{"formula": "KInO2", "sg": "P63/mmc", "case": "-1% biaxial strain in the (11-20) plane", "xc": "HSE06", "lowest optical phonon frequency at Γ (imaginary shown as negative) [cm^-1]": 54.22}